Simulation summary

AgHg₆F₁₂ in R-3
functional: r²SCAN
λ_dip (reflectance): 680 nm
reflectivity at the bottom of the spectral dip: 1 %

FeRhSe2 in P-4m2
functional: r2SCAN+rVV10
number of electrons in occupied 3d states per Fe atom: 6.5
occupied Fe 3d band centre relative to E_F: -3.40 eV
number of electrons in occupied 4d states per Rh atom: 8.2
occupied Rh 4d band centre relative to E_F: -3.06 eV
number of electrons in occupied 4p states per Se atom: 4.4
occupied Se 4p band centre relative to E_F: -4.10 eV

Ta2VW3 in P4/mmm
functional: r²SCAN
bulk modulus K: 256 GPa

BaRhNpS3 in P21/m
functional: r²SCAN
bandgap calculated with spin–orbit coupling (SOC): 0.00 eV